DFT results

With r²SCAN, we obtain for PtFe6Ni7 (P4/mmm) (at 1.5 GPa) a density of electronic states g(E) within roughly 0.4 eV on either side of the Fermi level of 0.733 states/eV per atom, a degree of spin polarisation around E_F of -57.00 % and a maximum spin magnetic moment on a single atom of 2.965 μB.
Calculations on Mg5CuNi2O8 (P4/mmm) with GGA-PBEsol yield a density of electronic states g(E) within roughly 0.4 eV on either side of the Fermi level of 0.213 states/eV per atom, a degree of spin polarisation around E_F of -9.15 % and a maximum spin magnetic moment on a single atom of 1.451 μB.
Calculations on NbMo3SSe7 (Pm) with GFN1-xTB (tight binding) (remark: doubtful: it relaxed to a cell whose proportions differ from the given one's by over 8%) yield a density of electronic states g(E) within roughly 0.4 eV on either side of the Fermi level of 0.369 states/eV per atom.
Calculations on SrCr7O12 (Im-3) with AM05 yield a density of electronic states g(E) within roughly 0.4 eV on either side of the Fermi level of 0.477 states/eV per atom, a degree of spin polarisation around E_F of 99.80 % and a maximum spin magnetic moment on a single atom of 2.465 μB.
Calculations on PbSn4HgSe6 (P2/m) (under biaxial strain of +2% in the (010) plane) with r²SCAN yield a density of electronic states g(E) within roughly 0.4 eV on either side of the Fermi level of 0.199 states/eV per atom, a total energy per atom referenced to zero strain of 4.502 meV per atom and an average in-plane stress (σ_xx + σ_yy)/2 (tensile > 0) of 1.308 GPa.
Calculations on HfZrTiVS8 (P2/m) with DFT-LDA yield a density of electronic states g(E) within roughly 0.4 eV on either side of the Fermi level of 0.369 states/eV per atom, a degree of spin polarisation around E_F of 54.69 % and a maximum spin magnetic moment on a single atom of 0.958 μB.
Calculations on Y2FeCoGe4 (C2) (under biaxial strain of +1.5% in the (001) plane) with GGA-PBEsol yield a density of electronic states g(E) within roughly 0.4 eV on either side of the Fermi level of 0.730 states/eV per atom, a total energy per atom referenced to zero strain of 3.600 meV per atom and an average in-plane stress (σ_xx + σ_yy)/2 (tensile > 0) of 2.247 GPa.
With r²SCAN, we obtain for Pd8In2SnPbSb4 (Cmmm) a density of electronic states g(E) within roughly 0.4 eV on either side of the Fermi level of 0.454 states/eV per atom.
Calculations on HfNi6Ge6 (P6/mmm) (-0.75% biaxial strain in the (0001) plane) with GAM yield a density of electronic states g(E) within roughly 0.4 eV on either side of the Fermi level of 0.592 states/eV per atom, a total energy per atom referenced to zero strain of 1.918 meV per atom and an average in-plane stress (σ_xx + σ_yy)/2 (tensile > 0) of -2.784 GPa.
Calculations on La4Ni4Ge2AsP (Imm2) with GGA-PBEsol yield a density of electronic states g(E) within roughly 0.4 eV on either side of the Fermi level of 0.707 states/eV per atom.
Calculations on ordered Sr1.5Ca1.5Zn (Pmm2) with BEEF-vdW yield a density of electronic states g(E) within roughly 0.4 eV on either side of the Fermi level of 0.998 states/eV per atom.
Calculations on Zr3As4 (I-43d) with SCAN yield a density of electronic states g(E) within roughly 0.4 eV on either side of the Fermi level of 0.212 states/eV per atom.
Calculations on Nb3HfSi2Sn2 (P-6m2) with GGA-PBEsol yield a density of electronic states g(E) within roughly 0.4 eV on either side of the Fermi level of 0.482 states/eV per atom.
Calculations on NbS2 (P-6m2) (+3% shear strain between [11-20] and [1-100]) with vdW-DF yield a density of electronic states g(E) within roughly 0.4 eV on either side of the Fermi level of 0.717 states/eV per atom.
Calculations on Nb3VSe10 (Pm) with r²SCAN yield a density of electronic states g(E) within roughly 0.4 eV on either side of the Fermi level of 0.192 states/eV per atom.
Calculations on ordered Hf0.5Zr1.5MoSi2 (Imma) with GGA-PBEsol yield a density of electronic states g(E) within roughly 0.4 eV on either side of the Fermi level of 0.400 states/eV per atom and an E − E(Amm2 ordering) of 0.074 meV per atom.
With r²SCAN, we obtain for TaWMo2Co12 (P-6m2) (+2% biaxial (0001) strain at constant perpendicular cell length) a density of electronic states g(E) within roughly 0.4 eV on either side of the Fermi level of 0.701 states/eV per atom, a degree of spin polarisation around E_F of -7.22 %, a maximum spin magnetic moment on a single atom of 0.805 μB, a total energy per atom referenced to zero strain of 17.27 meV per atom and an average in-plane stress (σ_xx + σ_yy)/2 (tensile > 0) of 11.67 GPa.
With DFT-LDA, we obtain for CuP2VS6 (P2/c) (remark: not the ground state) a density of electronic states g(E) within roughly 0.4 eV on either side of the Fermi level of 0.514 states/eV per atom, a degree of spin polarisation around E_F of 17.60 % and a maximum spin magnetic moment on a single atom of 1.256 μB.
Calculations on TaCoIr (Cmmm) with GGA-PBEsol yield a density of electronic states g(E) within roughly 0.4 eV on either side of the Fermi level of 0.563 states/eV per atom and an E − E(Pmmm ordering) of -36.83 meV per atom.
With OFR2, we obtain for CoFe7B4 (Amm2) (at 12 GPa) a density of electronic states g(E) within roughly 0.4 eV on either side of the Fermi level of 0.750 states/eV per atom, a degree of spin polarisation around E_F of -11.36 % and a maximum spin magnetic moment on a single atom of 1.932 μB.
With optPBE-vdW, we obtain for Zn2Ni12CuAg (Cmmm) (-2.25% biaxial strain in the (001) plane) a density of electronic states g(E) within roughly 0.4 eV on either side of the Fermi level of 1.303 states/eV per atom, a degree of spin polarisation around E_F of -38.03 % and a maximum spin magnetic moment on a single atom of 0.441 μB.
With r²SCAN, we obtain for LaY5Sb6 (C2/m) (+3% shear strain between [100] and [010]) a density of electronic states g(E) within roughly 0.4 eV on either side of the Fermi level of 0.123 states/eV per atom, a total energy per atom referenced to zero strain of 3.321 meV per atom and a σ_shear of 1.152 GPa.
With rSCAN, we obtain for PdNi7Si8 (Cm) a density of electronic states g(E) within roughly 0.4 eV on either side of the Fermi level of 0.274 states/eV per atom.
With TM, we obtain for TaNiPt (C2/m) (remark: doubtful: the average over energy may be far from the value at the Fermi level itself, and can even change the other way) a density of electronic states g(E) within roughly 0.4 eV on either side of the Fermi level of 0.463 states/eV per atom.
With r²SCAN, we obtain for Sc3Ti3FeBiSb (P-62c) a density of electronic states g(E) within roughly 0.4 eV on either side of the Fermi level of 0.702 states/eV per atom, a degree of spin polarisation around E_F of 25.80 %, a maximum spin magnetic moment on a single atom of 2.244 μB and an E − E(P-6 ordering) of 1.415 meV per atom.
With vdW-DF3-opt1, we obtain for NiPdZn10 (Imm2) a density of electronic states g(E) within roughly 0.4 eV on either side of the Fermi level of 0.282 states/eV per atom.
Calculations on ZrPtNi3Pd (Cm) (Cm-ordered, unlike-pair fraction 33%) with r²SCAN yield a density of electronic states g(E) within roughly 0.4 eV on either side of the Fermi level of 0.935 states/eV per atom and an E − E(R3m ordering) of 7.582 meV per atom.
With vdW-DF3-opt2, we obtain for Pt5Cu7 (Cm) a density of electronic states g(E) within roughly 0.4 eV on either side of the Fermi level of 0.620 states/eV per atom.
Calculations on orthorhombic MnAl6 with TM yield a density of electronic states g(E) within roughly 0.4 eV on either side of the Fermi level of 0.346 states/eV per atom.
Calculations on Ni2GeS4 (Fd-3m) (under biaxial strain of +3% in the (001) plane) with LDA (VWN) yield a density of electronic states g(E) within roughly 0.4 eV on either side of the Fermi level of 0.671 states/eV per atom.
Calculations on HfMo3Cr2N6 (P3m1) with r²SCAN yield a density of electronic states g(E) within roughly 0.4 eV on either side of the Fermi level of 0.555 states/eV per atom.
With r²SCAN-L, we obtain for CrPt5P (P4/mmm) (spins alternating (110) planes) a density of electronic states g(E) within roughly 0.4 eV on either side of the Fermi level of 0.706 states/eV per atom and a maximum spin magnetic moment on a single atom of 3.207 μB.